Simulation summary

According to PBEsol ΔSCF on r2SCAN+rVV10 geometries, a surface Al atom (bonded to F and 4 O, and to Cl of the adsorbate; 1.9 Å below the adsorbate-free surface's top heavy atom) beside intact adsorbed SiHCl3 on non-crystalline Al$_2$O$_3$ carrying 7.2 fluorine atoms per nm² of surface (adsorption density 0.90 nm⁻²) (remark: its lab check passed, but had no case like this; one small patch, and a learned potential made the glass; the surface is metastable, as it has a lower form; at best metastable, as a reacted form is lower) has a core-level Al 2p3/2 binding-energy shift (relative to the substrate's own line) of 0.66 eV.